Calculated properties

Within harmonic transition-state theory on RPBE//rev-vdW-DF2, the reaction MoH2Cp2* → MoHCp2* + H* on Mo(321) (remark: the barrier may be too low, as DFT didn't follow the whole path; it probably has a faster way to split) is found to have a log10 of the forward rate constant in s⁻¹ (200 °C) of 12.6, a log10 of the forward rate constant in s⁻¹ (300 °C) of 12.6, a log10 of the forward rate constant in s⁻¹ (400 °C) of 12.7, a log10 of the backward rate constant in s⁻¹ (300 °C, per site at unit coverages) of 4.9 and a log10 of the reaction probability per collision from the gas (300 °C) of 0.0.
Within harmonic transition-state theory on optB88-vdW//rev-vdW-DF2, the surface reaction CH₃C(C)OH_ads → CH₃C(C)O_ads + H_ads on single-crystal Ru(0001) (remark: the same calculation in rev-vdW-DF2 missed its lab check on barriers) is found to have a log10 of the forward rate constant in s⁻¹ (200 °C) of 8.7, a log10 of the forward rate constant in s⁻¹ (300 °C) of 9.6, a log10 of the forward rate constant in s⁻¹ (400 °C) of 10.2 and a log10 of the backward rate constant in s⁻¹ (300 °C, per site at unit coverages) of 7.3.
the reaction Ir(MeCp)(chd)* → Ir(cyclo[C(CH2)CHCHCHCH])(chd)* + H* on Ir(111) precovered with 5.0 O per nm² (1.61 nm² cell, chd: 1,3-cyclohexadiene) was studied in harmonic transition-state theory on RPBE//rev-vdW-DF2 (remark: may be too fast, as any rise to the separated fragments isn't counted; the reactant is unbound in this method, so this means little), where its log10 of the forward rate constant in s⁻¹ (200 °C) equals 4.2, its log10 of the forward rate constant in s⁻¹ (300 °C) equals 5.7 and its log10 of the forward rate constant in s⁻¹ (400 °C) equals 6.8.
Within harmonic transition-state theory on RPBE//rev-vdW-DF2, the reaction Mo(C6H6)* → Mo(cyclo[CCHCHCHCHCH])* + H* on Si-terminated tetragonal MoSi2(112) is found to have a log10 of the forward rate constant in s⁻¹ (200 °C) of -6.0, a log10 of the forward rate constant in s⁻¹ (300 °C) of -2.7, a log10 of the forward rate constant in s⁻¹ (400 °C) of -0.3 and a log10 of the backward rate constant in s⁻¹ (300 °C, per site at unit coverages) of -4.1.
the surface reaction SiClF₃(ads) → SiClF₂(ads) + F(ads) on C49-TiSi₂(021) with Si termination (lattice parameters a < c < b) was studied in harmonic transition-state theory on optB88-vdW//rev-vdW-DF2 (remark: the same calculation in rev-vdW-DF2 missed its lab check on barriers; DFT didn't follow the whole path), where its log10 of the forward rate constant in s⁻¹ (200 °C) equals 6.3, its log10 of the forward rate constant in s⁻¹ (300 °C) equals 7.3, its log10 of the forward rate constant in s⁻¹ (400 °C) equals 7.9, its log10 of the backward rate constant in s⁻¹ (300 °C, per site at unit coverages) equals 3.6 and its log10 of the reaction probability per collision from the gas (300 °C) equals -5.9.
the reaction CH3CH2C(O)CHCHC* + O* → CH3CHC(O)CHCHC* + OH* on Rh(211) was studied in harmonic transition-state theory on r2SCAN+rVV10//rev-vdW-DF2 (remark: the same calculation in rev-vdW-DF2 missed its lab check on barriers; the slab's lower magnetic state isn't used), where its log10 of the forward rate constant in s⁻¹ (200 °C, per site at unit coverages) equals 3.0, its log10 of the forward rate constant in s⁻¹ (300 °C, per site at unit coverages) equals 4.8, its log10 of the forward rate constant in s⁻¹ (400 °C, per site at unit coverages) equals 6.1 and its log10 of the backward rate constant in s⁻¹ (300 °C, per site at unit coverages) equals 0.1.
HN(CH₃)₂_ads → N(CH₃)₂_ads + H_ads on aluminum-terminated RuAl(100) was studied in harmonic transition-state theory on r2SCAN+rVV10//rev-vdW-DF2 (remark: the same calculation in rev-vdW-DF2 missed its lab check on barriers), where its log10 of the forward rate constant in s⁻¹ (200 °C) equals 4.3, its log10 of the forward rate constant in s⁻¹ (300 °C) equals 5.9, its log10 of the forward rate constant in s⁻¹ (400 °C) equals 7.0, its log10 of the backward rate constant in s⁻¹ (300 °C, per site at unit coverages) equals 6.2 and its log10 of the reaction probability per collision from the gas (300 °C) equals -1.2.